Simulation summary

An O atom (bonded to 1 In and 2 Ga at 1.89 to 2.14 Å) in amorphous InGaZnO4 (cooled at 270 K/ps) (defect-free, quenched sample 6) was studied in r²SCAN with semicore states (remark: such values missed their lab check; a learned potential made the glass), where its C_Q(¹⁷O) equals 5.36 MHz.